[DFT (PBEsol)] wurtzite SiC, +3% biaxial strain in the (10-10) plane: speed of sound (longitudinal, polycrystalline) = 11.64 km/s, polycrystalline transverse sound velocity = 7.564 km/s, θD from the mean sound velocity = 1115 K; vs experiment: unstrained SiC (3C, F-43m): Debye temperature = 1200 K (300 K); unstrained SiC (phase not stated): longitudinal speed of sound = 11400 m/s, transverse speed of sound = 7485 m/s (ceramic)